r²SCAN run on monoclinic hafnium oxide (space group P2₁/c), sulfur-titanium pair (S_O–Ti_Hf), charge state +4, 3-fold coordinated O site, C1 symmetry finished: average S–O bond length over 2 bonds to the defect S = 1.580 angstrom, net μ_spin = 0 μ_B